Formula  Space group  System  Method  Result
Pb6S5(110) slab  C2/m, no. 12  11.8 Å film  DFT-LDA  vacuum work function 3.6 eV
Ag12InSn2  I4/m, no. 87  -  PET-OMat-S (machine-learned potential)  elastic tensor component C44 32.37 GPa; maximum zone-centre vibrational frequency of the computational cell 132.1 1/cm; mixing energy relative to Ag4In and Ag4Sn in the I4/m structure 2.028 meV/atom; Poisson's ratio ν_H in the Hill approximation 0.405; longitudinal sound velocity v_l (polycrystalline) 3.238 km s⁻¹; shear sound speed (polycrystalline) 1.295 km s⁻¹
NbPd14Ag  P4/mmm  Zn substituting for Pd (site 1 of 5), 1 in 28  DFT-LDA  mean density of states in a window of roughly ±0.4 eV centred on E_F 1.048 states/eV per atom
MgSeO3  Pnma, no. 62  P incorporated on the O sublattice (PO) (site 2 of 2), 1 in 24  DFT (PBEsol)  cell spin magnetic moment 1 μB; maximum local spin moment 0.295 μB